Computed values

| Formula | Case | Functional | Remark | Zn 2p3/2 core-level shift with respect to the substrate line [eV] |
|---|---|---|---|---|
| fluorinated wurtzite ZnO(10-10) with 11.9 F per nm² | surface Zn atom (bonded to 3 F and O, and to O of the adsorbate; 1.3 Å below the adsorbate-free surface's top heavy atom) beside reacted hexafluoroacetylacetone (enol) (split into C5HF6O2 (on Zn) and H (on O)), adsorption density 0.75 nm⁻² | PBEsol ΔSCF on r2SCAN+rVV10 geometries | its lab check passed, but had no case like this; the surface is metastable, as it has a lower form; other products may be lower | 0.33 |